Calculated properties

Q: What does r2SCAN+rVV10//rev-vdW-DF2 give for CH₂CNH* -> CH₂CN* + H* on δ-Ni₂Si(100) with Ni termination, in the b < a < c setting (remark: not checked against measurements)?
A: The reaction energy for separately adsorbed reactants and products is 0.03 eV.

Task: estimate the optB88-vdW//rev-vdW-DF2 result for MoI₂(ads) → MoI(ads) + I(ads) on hexagonal MoSi₂(10-11) (Si termination) (remark: this method puts whole depositions too far uphill; the surface itself rearranges).
Answer: reaction energy for separately adsorbed reactants and products -0.27 eV

Q: What does rev-vdW-DF2 give for the reaction CoH(PF3)2* → CoH(PF3)* + PF3* on Al/Co-terminated CoAl(110) (remark: this method puts whole depositions too far uphill; a ligand is bound by another atom than usual; the program warned about an electronic state)?
A: The reaction energy for separately adsorbed reactants and products is -0.51 eV.

Task: estimate the RPBE//rev-vdW-DF2 result for the elementary step CH₃* + * → CH₂* + H* on NbSi₂(10-12) with Si termination (remark: not checked against measurements).
Answer: reaction energy for separately adsorbed reactants and products 0.25 eV

Task: estimate the r2SCAN+rVV10 result for the reaction O-H* + Hf(OtBu)4 → O-Hf(OtBu)3* + tBuOH (Hf(OtBu)4 = tetrakis(tert-butoxo)hafnium) on amorphous MoO3 with 4.1 OH per nm² (a model of molybdenum's native oxide) (1.46 nm² cell) (remark: not checked against measurements; a structure isn't fully relaxed; one patch of a glass that a learned potential made).
Answer: overall energy change of reaction from isolated reactants to isolated products -1.26 eV

Task: estimate the r2SCAN+rVV10 result for the reaction C-H* + RuO4 → C-(RuO4·H)* on a-SiO₂ (4.1 Si-CH₃/nm²) (1.45 nm² cell) (remark: not checked against measurements; may include the release of crowding strain; one patch of a glass that a learned potential made; the slab may have a lower form).
Answer: annealed-surface reaction energy, separated reactants to adsorbed products -1.09 eV

Task: estimate the r2SCAN+rVV10 result for the reaction SiH(NMe2)3 → SiH(NMe2)2* + NMe2* (SiH(NMe2)3 = tris(dimethylamino)silane) at a full inhibitor layer of (dimethylamino)trimethylsilane (bound by SiMe3(NMe2) → SiC5H14N* + ½ H2; 2.0 per nm²) on bare W(110) (1.48 nm² cell) (remark: not checked against measurements; other bonds change too; the inhibitors move aside, over an unknown barrier).
Answer: final-state energy with products adsorbed, relative to reactants at infinite separation 0.52 eV

Q: What does optB88-vdW//r2SCAN+rVV10 give for the reaction Si-H* + MoO2Cl2 → Si-(MoO2Cl2·H)* on H/Si(110) (1 H on each first-layer Si) (1.25 nm² cell) (remark: not checked against measurements)?
A: The final-state energy with products adsorbed, relative to reactants at infinite separation is -0.59 eV.